Calculated properties

Q: What does GGA-PBEsol give for monoclinic SnPt3Te8 (tin platinum telluride) (space group C2/m, #12)?
A: The energy relative to the P-3m1 ordering is 11.54 meV per atom.